compound, symmetry, system, theory, result
Ga2AlAs3, Imm2, "(100) surface, 4.0 Å film", GGA-PBEsol, mean nearest-neighbour distance 2.407 Å; film thickness t from the outermost nuclear positions 2.535 Å; minimum interatomic distance 2.407 Å
W4Al4BiSb3, Imm2, -, PET-OMat-S (machine-learned potential), atomic volume 17.8 Å3/atom
cadmium germanium diarsenide, "Amm2, No. 38", "In_{Ge} (site 2 of 2), site fraction 1/8", PBE+D3, "near-Fermi-level density of states (DOS, window half-width ≈ 0.4 eV) 0.296 states/eV per atom"
HfTi2C3, P-3m1, "neutral O interstitial, 24-atom cell", PBEsol+U, "near-Fermi-level density of states (DOS, window half-width ≈ 0.4 eV) 0.159 states/eV per atom"